When Mg3Cu4Ga4 (Immm) is calculated with DFT (r2SCAN), the states at the Fermi level is 0.28 per eV per atom.